First-principles data

Q: What does hybrid DFT (HSE06) give for CoCN2 (P63/mmc) (-3% biaxial strain in the (0001) plane, other dimensions held)?
A: The computed bandgap is 0.00 eV.

Q: What does PET-OMAD-S+D3(BJ) (machine-learned potential) give for SbF3 (Ama2) (at 0.5 GPa)?
A: The lowest q = 0 optical phonon frequency ν_opt (minus sign if imaginary) is 69.82 cm-1.